Computed values

Q: What does r2SCAN give for Pd2Pt5Sn (Pbam)?
A: The interband ε2 (0.5 eV) is 140, the interband ε2 (0.75 eV) is 99, the interband ε2 (1 eV) is 59, the interband ε2 (1.25 eV) is 42, the interband ε2 (1.5 eV) is 33 and the interband ε2 (2 eV) is 22.

Task: estimate the r2SCAN result for CaRh6Se8 (R-3).
Answer: interband ε2 (3 eV) 11 and interband ε2 (5 eV) 5.6

Task: estimate the r2SCAN result for NaGaAs (C2/m).
Answer: nearest neighbours (Ga–Ga) 2.50 Å, nearest neighbours (Ga–As) 2.52 Å and nearest neighbours (Na–As) 2.93 Å

Task: estimate the r2SCAN result for SrCeCuSeS2 (Cmcm).
Answer: electrons per atom (filled shells, Ce 5d) 1.8, electrons per atom (filled shells, Ce 4f) 1.3, band centre from the valence band top (filled shells, Ce 4f) -0.25 eV, electrons per atom (filled shells, Cu 3d) 9.7, band centre from the valence band top (filled shells, Cu 3d) -2.69 eV and electrons per atom (filled shells, Se 4p) 4.9

Task: estimate the r2SCAN result for Zr6Co2Ga (Immm).
Answer: formation energy -0.21 eV/atom

Task: estimate the HSE06 result for Ba2ZnAlF9 (Pnma).
Answer: theoretical least direct gap 8.36 eV and theoretical band gap with spin-orbit coupling 8.34 eV

Task: estimate the r2SCAN+U result for Pb2CeFeO6 (R3).
Answer: nearest neighbours (Fe–O) 2.00 Å, nearest neighbours (Ce–O) 2.23 Å and nearest neighbours (Pb–O) 2.37 Å

Task: estimate the r2SCAN result for Mg4RhPd (P4/mmm).
Answer: volume 17.4 Å³/atom